First-principles data

1. Mn5CdSe (P4/mmm), -0.8% biaxial strain in the (001) plane: DFT (PBEsol) average DOS within approximately ±0.4 eV of the Fermi level 0.813 states/eV per atom, maximum local spin moment 3.136 μ_B, E(ε) − E(0) 1.161 meV/atom, mean in-plane stress σ∥ (positive = tensile) -1.504 GPa
2. TiV3Co4Si4 (Pm), -1.6% uniaxial strain along [100]: DFT-LDA average DOS within approximately ±0.4 eV of the Fermi level 0.785 states/eV per atom
3. NiHgF3 (Pm-3m), no spin: DFT-LDA average DOS within approximately ±0.4 eV of the Fermi level 0.707 states/eV per atom, energy with respect to the ferromagnetically initialized state 19.90 meV per Ni atom
4. Zr4Al3C6 (P63/mmc): vdW-DF-C09 average DOS within approximately ±0.4 eV of the Fermi level 0.097 states/eV per atom
5. TiNbAlC (P-3m1), -1.5% uniaxial strain along [0001]: DFT (PBEsol) average DOS within approximately ±0.4 eV of the Fermi level 0.361 states/eV per atom, E(ε) − E(0) 2.538 meV/atom, σ_uniaxial (tensile > 0) -3.773 GPa
6. SnPbGeSi (Pmm2), -3% biaxial strain in the (001) plane: DFT (PBEsol) average DOS within approximately ±0.4 eV of the Fermi level 0.110 states/eV per atom, E(ε) − E(0) 14.03 meV/atom, mean in-plane stress σ∥ (positive = tensile) -2.588 GPa
7. Pb5HgSe5Te (P3m1): WC average DOS within approximately ±0.4 eV of the Fermi level 0.074 states/eV per atom
8. Mg10ZnPb (P-62m), +0.75% biaxial strain in the (0001) plane: DFT (PBEsol) average DOS within approximately ±0.4 eV of the Fermi level 0.386 states/eV per atom, E(ε) − E(0) 0.376 meV/atom, mean in-plane stress σ∥ (positive = tensile) 0.469 GPa
9. Sr3Au2 (R-3), +3.38% shear strain between [0001] and [11-20]: DFT (PBEsol) average DOS within approximately ±0.4 eV of the Fermi level 0.633 states/eV per atom, E(ε) − E(0) 1.671 meV/atom, τ 0.504 GPa
10. In2TeP (P4mm), at 1 GPa: DFT (PBE) average DOS within approximately ±0.4 eV of the Fermi level 0.192 states/eV per atom
11. TaSi5C3Ge3 (P3m1): DFT (r2SCAN) average DOS within approximately ±0.4 eV of the Fermi level 0.230 states/eV per atom
12. MoRuPt4Si6 (Pm), +1.12% shear strain between [010] and [001]: AM05 average DOS within approximately ±0.4 eV of the Fermi level 0.290 states/eV per atom, E(ε) − E(0) 0.729 meV/atom, τ 1.444 GPa
13. Fe6AgSn4 (R-3m): WC average DOS within approximately ±0.4 eV of the Fermi level 0.678 states/eV per atom, degree of spin polarisation around EF -31.38 %, maximum local spin moment 2.099 μ_B
14. ScNb2VB4 (P1), P1 order with 59% unlike pairs: revPBE average DOS within approximately ±0.4 eV of the Fermi level 0.427 states/eV per atom
15. In5AlN2Sb4 (P3m1): DFT (PBE) average DOS within approximately ±0.4 eV of the Fermi level 0.196 states/eV per atom
16. SnGe3Si2Sb8 (Pm): DFT (PBEsol) average DOS within approximately ±0.4 eV of the Fermi level 0.316 states/eV per atom